With DFT-HSE06, we obtain for Cd3HgSb4AsP3 in Cm a formation energy per atom of 0.16 eV/atom.
With DFT-r2SCAN, we obtain for Ga2STe2 in Cc, #9 an average electron effective mass of 0.34 m_0.
With DFT-r2SCAN, we obtain for Ti2TaSn in Fm-3m, #225 an electronic DOS in a window of about ±0.2 eV centered on the Fermi energy of 0.782 states/eV per atom, an average Fermi velocity of 3.221 10⁵ m/s, a free-carrier plasma energy averaged over all directions of 3.656 eV and a ρ × λ (directional average) of 12.40 10⁻¹⁶ Ω m².
Calculations on TiNiGa in P-62m, #189 (-1% equibiaxial strain in (10-10)) with DFT-r2SCAN yield an electronic DOS in a window of about ±0.2 eV centered on the Fermi energy of 0.607 states/eV per atom, a ΔE vs. the undeformed cell of 2.251 meV/atom and an average of the two in-plane principal stresses (tension taken as positive) of -2.865 GPa.
Calculations on HgZn3S3Se in P3m1, #156 with GLLB-SC yield a reciprocal of the direction-averaged inverse hole effective mass of 0.409 m_0.
Calculations on BaScGeF in P4/nmm, #129 (+2% equibiaxial strain in (110)) with SevenNet-0 (machine-learned potential) yield a ΔE vs. the undeformed cell of 4.863 meV/atom and an average of the two in-plane principal stresses (tension taken as positive) of 1.528 GPa.
Calculations on TaAu3 in P4/mmm, #123 with BEEF-vdW yield an electronic DOS in a window of about ±0.2 eV centered on the Fermi energy of 0.592 states/eV per atom and an average Fermi velocity of 5.911 10⁵ m/s.
Calculations on KNaCuAs in Ama2, #40 with PET-OMat-S (machine-learned potential) yield an average volume per atom of 25.1 Å^3/atom.
With PET-OMat-S (machine-learned potential), we obtain for c-zirconium(IV) nitride in I-43d, #220 (+2% equibiaxial strain in (001)) (remark: without LO-TO splitting) a top zone-centre optical mode of 632 cm⁻¹.
With DFT-HSE06, we obtain for Mg2CdZn3O6 in P3m1 a calculated E_g^dir of 3.046 eV.
Calculations on magnesium orthotitanate in P-3m1, #164 with DFT-PBEsol yield an average volume per atom of 11.3 Å^3/atom.
Calculations on CuAuSn in I4/mmm, #139 (+0.5% equibiaxial strain in (001)) with DFT-r2SCAN yield a frequency of the lowest Γ-point optical mode (negative values denote imaginary frequencies) of 27.40 cm⁻¹.
Calculations on Y2ScAlS6 in R3 with DFT-HSE06 yield a calculated E_g^dir of 3.214 eV and a reciprocal of the direction-averaged inverse hole effective mass of 0.510 m_0.
With DFT-HSE06, we obtain for Cd3Zn2Se2Te3 in Imm2, #44 (-1% equibiaxial strain in (010)) a cell length a of 4.338 Å, a unit-cell edge length b of 4.438 Å, a c-axis lattice parameter of 30.88 Å, a theoretical density of 5.634 g/cm3, a mean nearest-neighbor separation of 2.659 Å and a shortest bond length from Te to its first coordination sphere of 2.657 Å.
With MACE-MPA-0 (machine-learned potential), we obtain for Cd2YBiO6 in R3, #146 an average volume per atom of 14.5 Å^3/atom.
Calculations on LaZn2P2 in I4/mmm, #139 with optB88-vdW yield an electronic DOS in a window of about ±0.2 eV centered on the Fermi energy of 0.292 states/eV per atom.